DFT results

Q: What does mTASK give for BeInAlTeSe3 in P1 (remark: doubtful)?
A: The electron band mass is 0.28 m0.

Q: What does SevenNet-0 (machine-learned potential) give for HgMg4Se2Te3 in R3m?
A: The elastic stiffness constant C44 is 11.94 GPa, the Poisson's ratio (Voigt–Reuss–Hill average) is 0.346, the v_L (polycrystal) is 3.630 km s⁻¹, the polycrystalline shear wave velocity is 1.762 km s⁻¹ and the Debye temperature from elastic constants is 186.0 K.